DFT results

According to r2SCAN, the antimony–strontium anti-site defect pair in PbSb2O6-type O6Sb2Sr (charge: 0) has a site-exchange energy for two neighboring atoms of 8.92 eV. According to r2SCAN, O and Ti on each other's sites in brookite TiO2 (Pbca) (charge: 0) (remark: ends as another defect, in which an exchanged atom lies far from the site that it was given) has a site-exchange energy for two neighboring atoms of 11.12 eV. At the r2SCAN level, the arsenic–chromium anti-site defect pair in AsCr2 (P4/nmm) (charge: 0) shows a site-exchange energy for two neighboring atoms of 3.04 eV. At the r2SCAN level, the nickel–silicon anti-site defect pair in Ni2SiTa3 (Fd-3m) (charge: 0) shows a site-exchange energy for two neighboring atoms of 1.08 eV. At the r2SCAN level, the copper–magnesium anti-site defect pair in wurtzite-stannite Cu2MgSe4Si (charge: 0) shows a site-exchange energy for two neighboring atoms of 0.27 eV. At the r2SCAN level, Ag and In on each other's sites in Ag3In(PO4)2 (C2/m) (charge: 0) (remark: Another defect let the crystal relax to a form that is 3 meV per atom lower, so the crystal is unstable at 0 K) shows a site-exchange energy for two neighboring atoms of 1.94 eV. According to r2SCAN, the molybdenum–nitrogen anti-site defect pair in δ1-MoN (charge: 0) (remark: ends as another defect, in which an exchanged atom lies far from the site that it was given) has a site-exchange energy for two neighboring atoms of 7.41 eV. At the r2SCAN level, the gallium–lanthanum anti-site defect pair in rhombohedral GaLaO3 (R-3c) (charge: 0) shows a site-exchange energy for two neighboring atoms of 5.13 eV. According to r2SCAN, Ca and Mn on each other's sites in CaMn2As2 (P-3m1) (charge: 0) has a site-exchange energy for two neighboring atoms of 2.43 eV. At the r2SCAN+rVV10 level, the tin–zinc anti-site defect pair in chalcopyrite Sb2SnZn (charge: 0) shows a site-exchange energy for two neighboring atoms of 0.53 eV. At the r2SCAN level, the lanthanum–tantalum anti-site defect pair in LaO9Ta3 (Pnma) (charge: 0) shows a site-exchange energy for two neighboring atoms of 4.84 eV. According to r2SCAN, the manganese–palladium anti-site defect pair in antiperovskite Mn3NPd (Pm-3m) (charge: 0) has a site-exchange energy for two neighboring atoms of 1.85 eV.